DFT results

BiMnO3 in R3m / PBEsol / mean atomic volume: 12.3 Å³ per atom
Ga$_{4}$BP$_{5}$ in R3m / PBEsol / mean atomic volume: 18.4 Å³ per atom
BaBiF$_{6}$ in R$\bar{3}$m, at 4 GPa / r2SCAN / mean atomic volume: 15.3 Å³ per atom
BaNa$_{2}$HfSe$_{4}$ in I$\bar{4}$2m / r2SCAN / mean atomic volume: 30.1 Å³ per atom